Calculated properties

compound, symmetry, system, theory, result, measured
GaCuPdIr, #216, -2% biaxial strain in the (001) plane, HSE06, lowest optical phonon at the zone centre (negative if imaginary) 141.4 cm⁻¹, -
LuZnPO, R-3m, -1.6% uniaxial strain along [1-100], PBEsol, lowest optical phonon at the zone centre (negative if imaginary) 80.43 cm⁻¹, -
hexagonal close-packed Ti, -, +4.5% shear strain between [11-20] and [1-100], GFN1-xTB (tight binding), lowest optical phonon at the zone centre (negative if imaginary) 150.8 cm⁻¹, -
ZnBaGe3, #107, -, MACE-MPA-0 (machine-learned potential), lowest optical phonon at the zone centre (negative if imaginary) 76.10 cm⁻¹, -
CdPt3, #221, -0.8% biaxial strain in the (001) plane, GAM, lowest optical phonon at the zone centre (negative if imaginary) 121.5 cm⁻¹, -
AgCuHgSnS4, I-4, -, PBEsol, lowest optical phonon at the zone centre (negative if imaginary) 33.85 cm⁻¹; mean lattice thermal conductivity at 300 K 1.431 W/(m K); lattice thermal conductivity across the c axis at 300 K 1.557 W/(m K); mean lattice thermal conductivity at 300 K with a single isotope of each element 1.436 W/(m K), -
TiSc2GeC, #123, -, HSE06, lowest optical phonon at the zone centre (negative if imaginary) 99.92 cm⁻¹, -
V3PdN, Pm-3m, -, GAM, lowest optical phonon at the zone centre (negative if imaginary) 111.6 cm⁻¹, -
cubic Laves phase Cr2Ta, -, "+2.25% biaxial strain in the (111) plane, other dimensions held", HSE06, lowest optical phonon at the zone centre (negative if imaginary) 141.1 cm⁻¹, -
Zn2CdMgO4, #38, -, PET-OMAD-S (machine-learned potential), lowest optical phonon at the zone centre (negative if imaginary) 48.41 cm⁻¹; mean lattice thermal conductivity at 300 K 7.333 W/(m K); mean lattice thermal conductivity at 300 K with a single isotope of each element 7.582 W/(m K), -
NiPtCo2Fe2, #123, -, HSEsol, lowest optical phonon at the zone centre (negative if imaginary) 111.8 cm⁻¹, -
FeFrF6, #148, on the lattice of FrOsF6, PBEsol, lowest optical phonon at the zone centre (negative if imaginary) 30.12 cm⁻¹, -
Al4Mo3Nb, #6, -, PBEsol, lowest optical phonon at the zone centre (negative if imaginary) 110.4 cm⁻¹, -
Mg2Cu3Ni, #164, on the lattice of NiCu3Al2, PET-OMat-S (machine-learned potential), lowest optical phonon at the zone centre (negative if imaginary) 60.36 cm⁻¹, -
CuBr3, #166, on the lattice of AgBr3, PBEsol, lowest optical phonon at the zone centre (negative if imaginary) -70.92 cm⁻¹, -
AgCuZnPbSe4, I-4, -, PBEsol, lowest optical phonon at the zone centre (negative if imaginary) 42.24 cm⁻¹; mean lattice thermal conductivity at 300 K 3.141 W/(m K); lattice thermal conductivity across the c axis at 300 K 3.155 W/(m K); lattice thermal conductivity along the c axis at 300 K 3.111 W/(m K); mean lattice thermal conductivity at 300 K with a single isotope of each element 3.157 W/(m K), -
InRhTiMg, #216, -, PBEsol, lowest optical phonon at the zone centre (negative if imaginary) 155.7 cm⁻¹; birefringence (extraordinary less ordinary index) 0.000, -
CuNiRu, #99, -, SevenNet-0 (machine-learned potential), lowest optical phonon at the zone centre (negative if imaginary) 65.21 cm⁻¹, -
Mg2SeTe, #160, -3.6% biaxial strain in the (0001) plane, r2SCAN, lowest optical phonon at the zone centre (negative if imaginary) 44.61 cm⁻¹, -
Rb2HfBr4I2, C2/m, -2.4% uniaxial strain along [010], PBEsol, lowest optical phonon at the zone centre (negative if imaginary) 18.58 cm⁻¹; mean electronic relative permittivity 3.788; long-wavelength refractive index (mean over directions) 1.946, -
AlGa3InAs5, #160, -, PBEsol, lowest optical phonon at the zone centre (negative if imaginary) 37.69 cm⁻¹; mean lattice thermal conductivity at 300 K 16.78 W/(m K); lattice thermal conductivity across the c axis at 300 K 19.72 W/(m K); lattice thermal conductivity along the c axis at 300 K 10.90 W/(m K); mean lattice thermal conductivity at 300 K with a single isotope of each element 16.93 W/(m K), -
1T-TiS2, P-3m1, +1.12% shear strain between [11-20] and [1-100], r²SCAN+D3(BJ), lowest optical phonon at the zone centre (negative if imaginary) 137.6 cm⁻¹, -
HgZnS2, Pna21, +1% biaxial strain in the (001) plane, Stillinger-Weber (force field), lowest optical phonon at the zone centre (negative if imaginary) 55.62 cm⁻¹, -
La6Te4SO, #12, at 4 GPa, r2SCAN, lowest optical phonon at the zone centre (negative if imaginary) 53.83 cm⁻¹, -
thortveitite-type Sc2Ge2O7, -, -1.5% biaxial strain in the (100) plane, PBEsol, lowest optical phonon at the zone centre (negative if imaginary) -55.19 cm⁻¹; mean electronic relative permittivity 3.899; long-wavelength refractive index (mean over directions) 1.975, unstrained Sc2Ge2O7 (C2/m): refractive index 1.847
Li2TlPO4, I-42m, "-1.5% uniaxial strain along [100], other dimensions held", PET-MAD-S 1.6 (machine-learned potential), lowest optical phonon at the zone centre (negative if imaginary) 49.24 cm⁻¹, -
Al3CoTa2, #166, -0.5% uniaxial strain along [11-20], SevenNet-l3i5 (machine-learned potential), lowest optical phonon at the zone centre (negative if imaginary) 70.81 cm⁻¹, -
LaSe2, C2/m, -, PBEsol, lowest optical phonon at the zone centre (negative if imaginary) 55.05 cm⁻¹, -
Ca2AgInSe4, I-42m, -, r2SCAN, lowest optical phonon at the zone centre (negative if imaginary) 37.43 cm⁻¹, -
YNiB2, Amm2, -, HSEsol, lowest optical phonon at the zone centre (negative if imaginary) 143.7 cm⁻¹, -
Hf2Nb3Pt, R-3m, -, HSEsol, lowest optical phonon at the zone centre (negative if imaginary) 95.16 cm⁻¹, -
BiCoS, #31, +2.25% biaxial strain in the (010) plane, HSE06, lowest optical phonon at the zone centre (negative if imaginary) 86.67 cm⁻¹, -